Computed values

compound, space group, functional, remark, energy of mixing from SeS2 and NbS2 in the C2 structure [meV/atom]
NbSe3S8, C2, rSCAN, doubtful: it includes the strain energy of another functional's geometry, 239.1